{"formula": "bare (100)-oriented copper surface", "case": "ordered monolayer of the alkyne C14H26 (R-C≡CH → RCC* + ½ H2, R = dodecyl), 4.51 molecules per nm², 2 per cell", "xc": "optB88-vdW on rev-vdW-DF2 geometries", "remark": "not checked against measurements; noisy by about 0.05 eV", "work function of the uncoated surface [eV]": 4.85}